First-principles data

crystal; case; method; remark; forward barrier [eV]; reverse barrier [eV]; reaction energy (final less initial state) [eV]
SiO₂/Si(001) interface (model 2); Si dangling bond (backed by three Si, a model of the Pb1 centre) near the interface, 1.1 Å into the Si from interface 2, total charge +1, reaction: Si-H + H in a bond of the channel → bare Si + H2; DFT (r2SCAN); "one path at one site in one model; the same calculation in HSE06 missed its lab check"; 0.87; 0.51; 0.37
a C dangling bond (backed by three Si) near the interface of SiO2 on the polar faces of 4H-SiC (model 2); 0.8 Å into the 4H-SiC from interface 2, the C face, (000-1), of 4H-SiC against SiO2, total charge 0, reaction: C• + H2 → C-H + H; hybrid DFT (HSE06); "one path at one site in one model; this method missed its lab check"; 0.94; 0.76; 0.17